DFT results

crystal  system  theory  remark  −E_form per atom of the adsorbed cluster, relative to isolated adatoms (positive = stable) [eV]  dissociation energy for loss of one atom as an isolated adatom [eV]  E_f/atom, referenced to the bulk metal [eV]  binding energy per atom relative to free atoms (positive = bound) [eV]
adsorbed niobium cluster of 2 atoms on clean TiN(100)  lowest form found, unreacted with the surface  RPBE  the same calculation in r2SCAN+rVV10 missed its lab check  1.35  2.69  2.20  4.18
adsorbed Ti cluster of size n = 3 on Cu(111)  lowest form found, unreacted with the surface  r2SCAN+rVV10  this method missed its lab check  0.44  1.04  1.04  3.84